With r2SCAN+SOC + Boltzmann transport with a constant relaxation time, we obtain for LaMg₄Cu (space group P6̄2m) (r2SCAN structure) (remark: the same calculation in r2SCAN missed its lab check on Hall coefficients for a constant mean free path; so anisotropic that a polycrystal's value can lie far from the mean) an ordinary Hall coefficient R0 at 295 K in a weak field parallel to a (negative for electron-like carriers) of 2.67 ×10⁻¹⁰ m³/C, an ordinary Hall resistivity per unit field ρH/B at 295 K for weak B along c (negative for electron-like conduction) of 12.6 ×10⁻¹⁰ m³/C and an orientation-averaged normal Hall coefficient at 295 K (low field, negative for n-type conduction) of 5.99 ×10⁻¹⁰ m³/C.

Calculations on LuNiAl (space group P6̄2m) (r2SCAN structure) with r2SCAN+SOC + Boltzmann transport with a constant relaxation time (remark: the same calculation in r2SCAN missed its lab check on Hall coefficients for a constant mean free path; a component's sign depends on the scattering that is assumed; so anisotropic that a polycrystal's value can lie far from the mean) yield an ordinary Hall coefficient R0 at 295 K in a weak field parallel to a (negative for electron-like carriers) of 2.59 ×10⁻¹⁰ m³/C, an ordinary Hall resistivity per unit field ρH/B at 295 K for weak B along c (negative for electron-like conduction) of 0.649 ×10⁻¹⁰ m³/C and an orientation-averaged normal Hall coefficient at 295 K (low field, negative for n-type conduction) of 1.94 ×10⁻¹⁰ m³/C.